LiScPtSn (F-43m); TPSS; hole eff. mass (directional harmonic avg.): 0.341 m0
SnHg2MgTe4 (I-4); r2SCAN meta-GGA; hole eff. mass (directional harmonic avg.): 0.820 m0